## In2PSb [P3m1], -0.5% (0001) biaxial strain
PBE+D3 results
density of states N(E) averaged over approximately EF ± 0.2 eV: 0.048 states/eV per atom

## ZrTiBr3Cl3 [P31m], +1% (0001) biaxial strain
PBE+D3(BJ) results
density of states N(E) averaged over approximately EF ± 0.2 eV: 0.538 states/eV per atom
spin polarization ratio near the Fermi energy: 80.42 %
maximum spin magnetic moment on a single atom: 0.323 μB
strain energy: 0.203 meV per atom
average in-plane stress (tensile positive): 0.250 GPa

## C15 CaPt2 [Fd-3m]
PW91 results
density of states N(E) averaged over approximately EF ± 0.2 eV: 0.701 states/eV per atom

## Sn2PbSi (tin lead silicide) [Pmm2], -1.5% (001) biaxial strain
DFT (PBE) results
remark: doubtful
density of states N(E) averaged over approximately EF ± 0.2 eV: 0.139 states/eV per atom